the reaction WF3* → WF2* + F* on Si-terminated tetragonal WSi2(112) by rev-vdW-DF2 (remark: further bonds break past the saddle) => W-F distance in the transition state (breaking bond) 2.59 Å, magnitude of the transition state's imaginary frequency (rigid slab) 110 cm-1, net Bader charge on the adsorbate in the transition state -1.25 e, zero-point correction to the forward barrier -0.01 eV